{"formula": "[MoO3(C2H4NO2)]- (solvent: water)", "case": "distorted trigonal bipyramidal, singlet, ligand bound by 1 O on N and 1 carbonyl O, protonated at amide N; ligand, in any protonation state: acetohydroxamate", "xc": "ωB97M-V/SMD//B3LYP-D4 with no outer waters", "IAO-derived charge on the molybdenum atom [e]": 1.82, "intrinsic atomic orbital charge on the acetohydroxamate ligand [e]": -0.43, "average IAO charge per oxo ligand [e]": -0.80, "IAO charge on the most positive H [e]": 0.364}